formula; symmetry; system; method; remark; result
TaPtTl; F-43m; -; PBEsol on HSE06 bands + spin-orbit coupling; -; "μn (directional avg., T = 300 K) 125.8 cm²/(V s); one-third of the trace of the hole mobility tensor at 300 K 313.9 cm²/(V s)"
Ba2Rh2Zn; R-3m; -2.4% biaxial strain in the (0001) plane; PET-OMat-S (machine-learned potential); -; lowest zone-center optical phonon frequency (negative if imaginary) 30.27 cm-1
CsKRb2Li4Te4; I4mm, no. 107; +1.5% biaxial strain in (001), no Poisson relaxation; DFT-r2SCAN; -; "E_strained − E_unstrained 2.018 meV atom⁻¹; average in-plane normal stress (+ tensile, − compressive) 0.636 GPa"
LaPdGaSi; R3m, no. 160; -; DFT-PBEsol; -; compression modulus 100 GPa
LiC2S2; C2/m, no. 12; -; MS0; -; formation enthalpy -0.16 eV atom⁻¹
MgRhN; P4/mmm; -; DFT-PBEsol; -; cell volume per atom 12.1 Å³ per atom
LiTaIrIn; F-43m, no. 216; -; SCAN; -; calculated electronic band gap 1.27 eV
MnTe; Cmc21, no. 36; under uniaxial strain of +1.6% in the [100] direction; PBEsol+SOC; -; magnetization M 0.00 μB/atom
omega-Mo; -; -; DFT-r2SCAN; without LO-TO splitting; highest optical phonon frequency at Γ 190 cm-1
In3AlP2Sb2; Cm; -; DFT-PBEsol; -; Debye characteristic temperature from elastic data 256.3 K
ScLaSi2; Amm2, no. 38; -; DFT-PBEsol; -; compression modulus 82 GPa
RbYS2; R-3m, no. 166; -; LMBJ; -; calculated Eg (direct) 3.964 eV